[PBEsol on r2SCAN+rVV10 geometries] superlattice of alternating (111) layers of perovskite CaTiO₃ and CaZrO₃, 1 and 1 cation planes in turn, stress-free, space group P21/c, pseudocubic axes a ≤ b ≤ c (remark: not checked against measurements): mean Born dynamical charge of calcium in the a direction = 2.38 e, mean Born charge of calcium in the b direction = 2.45 e, mean cc component of the Born effective charge tensor of Ca = 2.45 e, mean Born dynamical charge of zirconium in the a direction = 6.24 e, mean Born charge of zirconium in the b direction = 6.27 e, mean cc component of the Born effective charge tensor of Zr = 6.27 e